Calculated properties

PET-OMat-S (machine-learned potential) predicts that ordered In0.5Al0.5As [P3m1] has an incompressibility of 55 GPa. GFN1-xTB (tight binding) predicts that the Nb-W compound NbW6 [Fmmm] has an incompressibility of 281 GPa. PET-OMAD-S (machine-learned potential) gives NbTiGe2Si2 [C2] an incompressibility of 141 GPa. r2SCAN predicts that ordered Mg0.5Zn0.5S0.75Se0.25 [P3m1] has an incompressibility of 65 GPa.